coincidence interface of Al3Sc(111) with two sheets of graphene, 3:16 surface unit cell match, twist angle 30°, graphene strain 1.8% and 1.8%
functional: r2SCAN
remark: this method missed its lab check; an idealized interface
work of adhesion: 0.07 J/m²

fcc Cu(111) / AlNi-terminated Cmmm Ni5Al3(001) junction, bottom-up, matched 14:3 in-plane cells, ≤ 2.5% lattice strain, aligned close-packed directions
functional: RPBE
remark: the same calculation in r2SCAN missed its lab check; an idealized interface
interfacial work of adhesion, Ni$_5$Al$_3$ overlayer on Cu: 2.31 J/m²